How well do first-principles methods describe CeGa2Al2 (I4/mmm)?

Band gap. Calculations give 0.00 eV with GGA-PBEsol, 0.00 eV with PW91, 0.00 eV with GGA-PBE and 0.00 eV with r²SCAN. In the lab it is 0 eV (a metal, no gap).